compound & case & theory & mean qB(Tb) [e] & mean qB(Zr) [e] & mean qB(O) [e] \\
\hline
antipolar orthorhombic (Pbca) ZrO2 with Tb on 6.25% of the cation sites and compensating vacancies on 1.56% of the O sites & stress-free, one quasi-random Zr30Tb2O63 cell & r2SCAN+rVV10 & 2.19 & 2.69 & -1.35 \\